Computed values

crystal & space group & system & functional & remark & result \\
\hline
H-passivated Si$_{0.5}$Ge$_{0.5}$(100)-2×1 surface with one H atom per dimer atom & - & band of the antisymmetric N-C stretch of CH3 bonded to N (mixed with the skeletal bend at Hf bonded to three N and Si; rock of CH3 bonded to N; 3 modes per cell) at the reacting site after the step Si-H* + Hf(NMe2)4 → Si-Hf(NMe2)3* + HNMe2, 1.2 nm² surface cell & rev-vdW-DF2 & not checked against measurements; one random arrangement of the alloy; the product may have lower forms & infrared intensity per cell for polarization perpendicular to the surface 15 km/mol \\
amorphous Ga2O3 & - & O atom (bonded to 3 Ga; 2.24 Å from the defect) at an O vacancy (charge 0; the missing O was bonded to 3 Ga; nearest metals Ga at 1.1 Å, Ga at 1.7 Å, Ga at 2.6 Å, Ga at 3.1 Å and Ga at 3.5 Å) & r²SCAN & such values missed their lab check; a learned potential made the glass & oxygen-17 quadrupolar coupling C_Q 6.41 MHz; electric field gradient asymmetry parameter 0.59 \\
Cl diffusion along the Σ3 (111)[1-10] symmetric tilt grain boundary in bcc Mo & - & - & r²SCAN & this method missed its lab check & Cl interstitial(cy) migration barrier along [1-10] 1.32 eV; Cl interstitial(cy) migration barrier along [11-2] 1.34 eV \\
ZrO$_2$ with the monoclinic P21/c structure, Mg acceptors on 3.12% of the cation sublattice, O-site vacancies (1.56%) providing charge compensation & - & polar-phase (001) in-plane lattice, ε$_∥$ = +2%, this phase in its lowest-energy epitaxial orientation, single quasirandom Zr$_{31}$MgO$_{63}$ supercell & r²SCAN & not checked against measurements & computed VBM–CBM gap (counting any defect levels) 4.04 eV \\
a 6-atom Co cluster on Ru(0001) & - & lowest form found, unreacted with the surface & r2SCAN+rVV10 & this method missed its lab check & energy released per atom when isolated adatoms aggregate into the cluster (positive if exothermic) 0.44 eV; E_(N−1) + E$_1$ − E$_N$ (adsorbed clusters and isolated adatom) 0.69 eV; average binding energy per atom of the supported cluster, free-atom reference (positive = bound) 4.46 eV; reaction energy for dissociation into adsorbed fragments of 4 and 2 atoms 1.14 eV; reaction energy for dissociation into adsorbed fragments of 3 and 3 atoms 1.07 eV \\
gaseous SnCl2(OMe2)⁺ & - & doublet, cation of: dichloro(dimethyl ether)tin & ωB97X-D3(BJ) & - & vibrational zero-point energy 2.309 eV \\
freestanding ZrO$_2$ membrane with (001) faces and 6 cation layers, derived from the polar oIII polymorph (Pca2_1) & - & c is the polar axis, NH on O sites at 2 per 27 Å² on each surface, faces assigned from the as-cleaved polarization & r2SCAN on r2SCAN+rVV10 geometries & not checked against measurements & energy of the parent bulk crystal relative to the bulk monoclinic (P21/c) phase 50.0 meV per cation \\
AlN(0001), with OH on three in four of the top Al atoms and H2O on the rest & - & Cl atom (bonded to Hf; accepting 3 H bonds from O; one of 4 alike) of intact adsorbed HfCl4, coverage 1.00 per nm² & HSE06 ΔSCF on r2SCAN+rVV10 geometries & not checked against measurements; the slab has an unscreened polarization field; the surface is metastable, as it has a lower form; at best metastable, as a reacted form is lower; a bond of the surface opens & E$_B$(Cl 2p3/2) − E$_B$(Cl 2p3/2, Cl bonded to Hf in HfCl$_4$ gas) -3.66 eV \\
gas-phase reaction MoCl5 + cyclo[NHSiH2NHSiH2] → Mo(NHSiH2NHSiH2Cl)Cl4 & - & second reactant: a molecular model of a silazane ring of two Si; surface modeled: silicon nitride & ωB97M-V//ωB97X-D3(BJ) & not checked against measurements; a structure keeps a stray imaginary mode & H(products) − H(reactants) at 298 K -166.0 kJ/mol; Gibbs free energy change for the reaction at 100 °C and 1 bar -104.6 kJ/mol; Gibbs free energy change for the reaction at 200 °C and 1 bar -86.9 kJ/mol; Gibbs free energy change for the reaction at 300 °C and 1 bar -69.2 kJ/mol; Gibbs free energy change for the reaction at 400 °C and 1 bar -51.4 kJ/mol \\
Ga-Zn-O in the amorphous phase (Ga:Zn at. ratio 1:2) & - & Zn atom (bonded to 4 O; 3.06 Å from the defect) at interstitial H (charge -1; as a hydroxyl; nearest metals Ga at 2.3 Å, Ga at 2.5 Å, Ga at 2.6 Å, Zn at 3.1 Å and Zn at 3.1 Å) & LAK on r2SCAN geometries & such values missed their lab check; a learned potential made the glass; metals trap two of the electrons, and in HSE06 such forms are almost never as stable as charge +1 & C_Q(⁶⁷Zn) -12.6 MHz \\
amorphous SiO2 with 4.1 OH per nm² & - & reaction RuCpEt(CO)2 → Ru(C5H5)Et(CO)* + CO (RuCpEt(CO)2 = dicarbonyl(cyclopentadienyl)(ethyl)ruthenium) at a full inhibitor layer of (dimethylamino)trimethylsilane (bound by SiMe3(NMe2) + H* → SiC3H9* + C2H7N; 2.8 per nm²), 1.45 nm² cell, gas at 10 Pa & transition-state theory on HSE06-D3(BJ)//r2SCAN+rVV10 & not checked against measurements; from a constrained structure, not a true saddle; one patch of a glass that a learned potential made; the final products' energy is unknown; the slab has a lower form; with estimated vibrations & log10 of the net rate per site in s⁻¹ at 150 °C, ignoring competing reactions -51.4; log10 of the net rate per site in s⁻¹ at 250 °C, ignoring competing reactions -41.8; log10 of the net rate per site in s⁻¹ at 350 °C, ignoring competing reactions -35.2 \\
zinc orthostannate (Zn$_2$SnO$_4$) & No. 91 & bismuth dopant on a zinc site ($\mathrm{Bi_{Zn}}$), at the 4c position, 4 × O at ⟨d⟩ = 1.99 Å & r²SCAN & - & shortest Bi–O separation, defect charge +3 2.05 angstrom; Δr(Bi) from the lattice site, q = +3 0.02 angstrom; shortest Bi–O separation, defect charge +2 2.11 angstrom; Δr(Bi) from the lattice site, q = +2 0.03 angstrom; shortest Bi–O separation, defect charge +1 2.16 angstrom; Δr(Bi) from the lattice site, q = +1 0.01 angstrom \\
clean Si(100)-p(2×2) with buckled dimers & - & C atom (in C4F6, which has no bond to the surface; bonded to 2 F and 2 C; one of 2 alike) of reacted octafluorocyclobutane (split into C4F6 (with no bond to the surface) and 2 × F (on Si)), adsorption density 0.85 nm⁻² & HSE06 ΔSCF on r2SCAN+rVV10 geometries & not checked against measurements; other products may be lower & core-level C 1s binding-energy shift (relative to C bonded to 2 F and 2 C in gaseous C4F8) -1.21 eV \\
symmetric tilt grain boundary (118)[1-10] of C11b-type MoSi$_2$ & - & - & r²SCAN & - & closest Mo-Mo approach 2.98 angstrom; closest Mo-Si approach 2.41 angstrom; closest Si-Si approach 2.28 angstrom \\
scandium-doped wurtzite Zn$_{0.67}$Mg$_{0.33}$O (4.17% of the cation sites) with 2.08% compensating cation vacancies & - & cell and ions relaxed to zero stress, single Zn$_{29}$Mg$_{16}$Sc$_2$O$_{48}$ SQS cell & r²SCAN & the same calculation in r2SCAN+rVV10 missed its lab check & in-plane optical dielectric constant (perpendicular to c) 3.58; high-frequency dielectric constant parallel to the c axis 3.65 \\
non-crystalline Al$_2$O$_3$ carrying 7.2 OH per nm² of surface & - & surface Al atom (bonded to 5 O, and to N of the adsorbate; 1.9 Å below the adsorbate-free surface's top heavy atom) beside intact adsorbed benzotriazole, adsorption density 0.90 nm⁻² & HSE06 ΔSCF on r2SCAN+rVV10 geometries & its lab check passed, but had no case like this; one small patch, and a learned potential made the glass; the surface is metastable, as it has a lower form & XPS chemical shift of Al 2p3/2 from the substrate component 0.55 eV \\
CH$_2$CCCHCHC_ads on rhodium (211) & - & - & RPBE//rev-vdW-DF2 & the same calculation in rev-vdW-DF2 missed its lab check & formation energy with CH$_4$(g) and H$_2$(g) as reference states 7.75 eV \\
O-site F in amorphous In-Ga mixed oxide ([In]:[Ga] = 3:1) & - & O site, original bond lengths 1.82 Å (Ga), 2.23 Å (In), 2.24 Å (In), Fermi energy at the CBM, relative to ½F$_2$ and ½O$_2$ & HSE06 (relaxed in HSE06) & a learned potential made the glass; not checked against measurements; one site in one model & E$_{form}$, charge state +1 -1.04 eV; E$_{form}$, charge state -1 1.86 eV \\
amorphous In-Ga-Zn-O (In:Ga:Zn = 3:1:2) & - & In atom (bonded to 5 O; 3.62 Å from the defect) at an O vacancy (charge +2; the missing O was bonded to 4 In; nearest metals In at 2.0 Å, In at 2.3 Å, In at 2.4 Å, In at 2.4 Å and Ga at 3.3 Å) & r²SCAN & not checked against measurements; a learned potential made the glass; includes a lasting rearrangement of the glass; without the cell's charged background, about 0.2 eV higher per unit of positive charge; with the core hole its sign may differ & In 1s binding energy shift without final-state effects, relative to the In average in the defect-free film -0.08 eV; initial-state chemical shift of the In 1s XPS binding energy from the same atom's defect-free value -0.32 eV \\
an extra Cu atom in amorphous SiBCN with 8% H & - & charge -1, Fermi level at mid-gap, mean over cells' lowest sites & r2SCAN+rVV10 on r2SCAN geometries & not checked against measurements; the glass is a bond-switching model; the guest binds to a flaw of the glass in some cells; the glass settled further in some cells & solution energy referenced to bulk Cu 0.02 eV; insertion energy relative to an isolated Cu atom -4.12 eV \\
isolated neutral Cr–Br atom pair & - & collision: head-on, energy: CM frame, electronic state: lowest found & scalar-relativistic PBE0 & not checked against measurements & minimum interatomic separation R$_{min}$ in a collision at 1 eV 1.760 angstrom; minimum interatomic separation R$_{min}$ in a collision at 3 eV 1.685 angstrom; minimum interatomic separation R$_{min}$ in a collision at 10 eV 1.523 angstrom; minimum interatomic separation R$_{min}$ in a collision at 30 eV 1.304 angstrom; minimum interatomic separation R$_{min}$ in a collision at 100 eV 1.032 angstrom; minimum interatomic separation R$_{min}$ in a collision at 300 eV 0.796 angstrom \\
parallel InSe bilayer along the AbbA BccB → AbbA CaaC sliding path & - & under a normal load of 0.5 GPa, stacking sequence read from the bottom, uppercase = anion & r2SCAN+rVV10 & not checked against measurements & a (fixed at the monolayer value) 4.005 angstrom; change in the electrostatic potential rise from the vacuum below to the vacuum above 4.9 mV; half the magnitude of the change in 2D out-of-plane polarization on switching 0.022 pC/m; interlayer slip barrier 24.67 meV per unit cell; energy barrier per unit area for interlayer sliding 1.776 meV Å⁻²; ideal interlayer shear strength 385 MPa \\
NH$_3$ coadsorbed with EtCp on Ir(111) (EtCp preadsorbed at 1.9 nm⁻²) & - & supercell area of 1.61 nm² & optB88-vdW//rev-vdW-DF2 & the same calculation in rev-vdW-DF2 missed its lab check on clean surfaces; the clean surface's cell may differ in width & shift in adsorption energy vs. the clean surface (positive if weaker) 0.33 eV \\
amorphous MoO3 with 4.1 OH per nm² (a model of molybdenum's native oxide) & - & bis(acetylacetonato)dioxomolybdenum adsorbed, 1.46 nm² cell, gas at 10 Pa & transition-state theory on rev-vdW-DF2//r2SCAN+rVV10 & not checked against measurements; one patch of a glass that a learned potential made & log10 of the equilibrium fractional coverage of the molecular (non-dissociated) precursor state at 250 °C, ignoring its reactions -0.9 \\